Task: estimate the MACE-MPA-0 (machine-learned potential) result for a (10-10)-oriented C14 Laves phase Fe<sub>2</sub>Ti surface (7.9 Å thin film).
Answer: surface formation energy 2.61 J m⁻²

Q: What does PBEsol give for the (10-10) facet of Ru (ruthenium metal) (7.0 Å thin film)?
A: The surface formation energy is 3.38 J m⁻².

Q: What does WC give for a (11-20)-oriented GaInAsBi surface (space group #160) (4.5 Å thin film) (remark: doubtful: it includes the strain energy of another functional's geometry)?
A: The surface formation energy is 0.38 J m⁻².

Q: What does PBE give for a (110)-oriented CaF2-type cobalt disilicide surface (5.6 Å thin film) (remark: doubtful: it includes the strain energy of another functional's geometry)?
A: The surface formation energy is 1.66 J m⁻².